cubic Ba4Ga6O12S (I-43m) by r2SCAN (remark: signs depend on the cell's orientation) -> piezoelectric strain coefficient (d14) 9.4 pC/N
CdZnTe2 (Cm) by r²SCAN+rVV10 and r²SCAN (remark: signs depend on the cell's orientation) -> piezoelectric strain coefficient (d31) -1.3 pC/N, piezoelectric strain coefficient (d32) 0.2 pC/N, piezoelectric strain coefficient (d33) 1.5 pC/N, piezoelectric strain coefficient (d35) 0.6 pC/N
tetragonal Ag2NiVS4 (P-42m) by r²SCAN+U and HSE06 (remark: signs depend on the cell's orientation) -> piezoelectric strain coefficient (d14) 4.6 pC/N, piezoelectric strain coefficient (d36) 1.3 pC/N
BiAlO3 (R3m) by r2SCAN (remark: signs depend on the cell's orientation) -> piezoelectric strain coefficient (d15) 174 pC/N, piezoelectric strain coefficient (d22) -34.5 pC/N, piezoelectric strain coefficient (d31) 5.2 pC/N, piezoelectric strain coefficient (d33) 8.1 pC/N
α-cristobalite SiO2 (P41212) by r2SCAN (remark: signs depend on the cell's orientation) -> piezoelectric strain coefficient (d14) 0.1 pC/N
monoclinic Mg2ZnO3 (Cc) by r2SCAN (remark: signs depend on the cell's orientation) -> piezoelectric strain coefficient (d11) 4.1 pC/N, piezoelectric strain coefficient (d12) -4.1 pC/N, piezoelectric strain coefficient (d13) 0.0 pC/N, piezoelectric strain coefficient (d15) 5.5 pC/N, piezoelectric strain coefficient (d24) 5.9 pC/N, piezoelectric strain coefficient (d26) -7.9 pC/N
hexagonal MgS (P63mc) by r2SCAN (remark: signs depend on the cell's orientation) -> piezoelectric strain coefficient (d15) -9.6 pC/N, piezoelectric strain coefficient (d31) -3.4 pC/N, piezoelectric strain coefficient (d33) 7.2 pC/N
orthorhombic Cu2HgSiSe2S2 (Fmm2) by r2SCAN (remark: signs depend on the cell's orientation) -> piezoelectric strain coefficient (d15) -19.1 pC/N, piezoelectric strain coefficient (d24) 11.8 pC/N, piezoelectric strain coefficient (d31) 1.9 pC/N, piezoelectric strain coefficient (d32) 1.8 pC/N, piezoelectric strain coefficient (d33) -0.8 pC/N
Ca2AlTiSi2O9F (P1) by r2SCAN (remark: signs depend on the cell's orientation) -> piezoelectric strain coefficient (d31) 0.1 pC/N, piezoelectric strain coefficient (d32) 0.3 pC/N, piezoelectric strain coefficient (d33) -1.3 pC/N, piezoelectric strain coefficient (d34) -0.3 pC/N, piezoelectric strain coefficient (d35) 1.4 pC/N, piezoelectric strain coefficient (d36) -0.9 pC/N
tetragonal Ru2Si3 (P-4c2) by r2SCAN (remark: signs depend on the cell's orientation) -> piezoelectric strain coefficient (d15) 7.7 pC/N, piezoelectric strain coefficient (d31) 17.2 pC/N
monoclinic GdY3O6 (C2) by r²SCAN and HSE06 (remark: signs depend on the cell's orientation) -> piezoelectric strain coefficient (d14) 0.0 pC/N, piezoelectric strain coefficient (d16) 0.1 pC/N, piezoelectric strain coefficient (d21) 0.0 pC/N, piezoelectric strain coefficient (d22) 0.2 pC/N, piezoelectric strain coefficient (d23) 0.0 pC/N, piezoelectric strain coefficient (d25) 0.0 pC/N
tetragonal CuGa2AsTe2 (I-4m2) by r²SCAN+rVV10 and r²SCAN (remark: signs depend on the cell's orientation) -> piezoelectric strain coefficient (d15) -3.3 pC/N, piezoelectric strain coefficient (d31) -1.6 pC/N
MnFe(PO4)2 (Pmn21) by r²SCAN+U and HSE06 (remark: signs depend on the cell's orientation) -> piezoelectric strain coefficient (d15) 1.0 pC/N, piezoelectric strain coefficient (d24) 0.4 pC/N, piezoelectric strain coefficient (d31) 4.9 pC/N, piezoelectric strain coefficient (d32) 3.7 pC/N, piezoelectric strain coefficient (d33) 2.6 pC/N
MgCdTeSe (Cc) by r²SCAN+rVV10 and r²SCAN (remark: signs depend on the cell's orientation) -> piezoelectric strain coefficient (d11) 0.9 pC/N, piezoelectric strain coefficient (d12) -0.6 pC/N, piezoelectric strain coefficient (d13) -0.7 pC/N, piezoelectric strain coefficient (d15) 8.5 pC/N, piezoelectric strain coefficient (d24) -8.8 pC/N, piezoelectric strain coefficient (d26) 1.6 pC/N
triclinic Mg2MnVO6 (P1) by r²SCAN+U and HSE06 (remark: signs depend on the cell's orientation) -> piezoelectric strain coefficient (d21) -3.1 pC/N, piezoelectric strain coefficient (d22) 3.9 pC/N, piezoelectric strain coefficient (d23) -1.4 pC/N, piezoelectric strain coefficient (d24) -19.4 pC/N, piezoelectric strain coefficient (d25) -2.4 pC/N, piezoelectric strain coefficient (d26) -0.1 pC/N
monoclinic AgMg3(CO3)4 (C2) by r²SCAN and HSE06 (remark: signs depend on the cell's orientation) -> piezoelectric strain coefficient (d14) 0.2 pC/N, piezoelectric strain coefficient (d16) 1.1 pC/N, piezoelectric strain coefficient (d21) 0.5 pC/N, piezoelectric strain coefficient (d22) 0.3 pC/N, piezoelectric strain coefficient (d23) 1.0 pC/N, piezoelectric strain coefficient (d25) -0.3 pC/N